rev-vdW-DF2 run on the transition state for diffusion of O into the Co/Si-terminated CoSi(100) surface, the most weakly bound atom of an adsorbed layer of 10.3 O atoms/nm² (8 per cell), with the others left on the surface, between its most stable site on the surface and that up to 2.15 Å deep (remark: the highest saddle may be that of a move along the surface; the saddle leads to a state with another adatom moved) finished: vibrational wavenumber of O in the frozen host (lower of two modes normal to the path) = 326 cm-1, O vib. freq. (fixed host, higher of 2 modes ⊥ to path) = 579 cm-1
r2SCAN run on an extra O atom in amorphous W50Si20N30, in one cell, at the most stable site, with nearby atoms Si 1.65, W 2.00, W 2.15 Å away (remark: a learned potential made the glass) finished: lowest of the three normal-mode frequencies of oxygen in a rigid host = 315 cm-1, ν_2 of O (fixed host, ν_1 ≤ ν_2 ≤ ν_3) = 458 cm-1, O vibrational frequency (frozen host, highest of three modes) = 755 cm-1
rev-vdW-DF2 run on adsorbed O atom on RuAl(110) with mixed Al–Ru termination, 8 O adatoms per cell (10.5 nm⁻²), the most weakly bound one in its preferred site while the rest remain adsorbed finished: lowest of the three O normal-mode frequencies in a rigid host = 397 cm-1, ν_mid(O) (middle of 3 modes, fixed host) = 468 cm-1, O vibrational frequency (highest of three modes, frozen lattice) = 537 cm-1